* tetragonal lead diselenide (I4/mcm, tetragonal), (112)-oriented surface: r2SCAN+rVV10 vacuum work function 4.49 eV
* hexagonal intermetallic PrZn (P63/mmc, hexagonal), (11-20)-oriented surface: r2SCAN+rVV10 vacuum work function 3.50 eV
* Ti3S (Cmcm), (131) surface: DFT (r2SCAN) vacuum work function 3.46 eV
* orthorhombic thorium palladium silicide Th2PdSi3 (Fmmm, orthorhombic), (012)-oriented surface: r2SCAN+rVV10 vacuum work function 3.75 eV
* orthorhombic scandium palladium germanide Sc2Pd5Ge3 (Cmc21, orthorhombic), (150)-oriented surface: DFT (r2SCAN) vacuum work function 4.04 eV
* CsCl-type CaPd, (111)-oriented surface: r2SCAN+rVV10 vacuum work function 3.16 eV
* tetragonal scandium tin oxide Sc2SnO2 (I4/mmm, tetragonal), (105)-oriented surface: DFT (r2SCAN) vacuum work function 3.85 eV
* tetragonal hafnium aluminum germanide HfAl2Ge (I4/mmm, tetragonal), (101)-oriented surface: DFT (r2SCAN) vacuum work function 4.26 eV
* orthorhombic intermetallic La2Ni2Zn (Immm, orthorhombic), (112)-oriented surface, spin polarisation off: DFT (r2SCAN) vacuum work function 2.82 eV
* orthorhombic niobium gallium germanide NbGaGe (Fdd2, orthorhombic), (100)-oriented surface: DFT (r2SCAN) vacuum work function 3.81 eV
* NiAs-type PtSn (P63/mmc), (21-30) surface: RPBE vacuum work function 4.39 eV
* tetragonal intermetallic NiRhSn4 (I422, tetragonal), (112)-oriented surface, spin polarisation off: DFT (r2SCAN) vacuum work function 4.44 eV